{"formula": "H2 adsorbed on Ru(0001) precovered with 13.8 H per nm²", "case": "1.02 nm² cell", "xc": "r²SCAN+rVV10//rev-vdW-DF2", "remark": "the same calculation in rev-vdW-DF2 missed its lab check on clean surfaces", "chemisorption or physisorption energy (negative if bound) [eV]": -0.39}
{"formula": "SiMe4 adsorbed on bare rutile TiO2(110)", "case": "0.87 intact molecules per nm²", "xc": "ωB97M-V//r²SCAN+rVV10", "remark": "not checked against measurements; depends on the slab's thickness", "E_slab+ads − E_slab − E_ads,free [eV]": -0.87}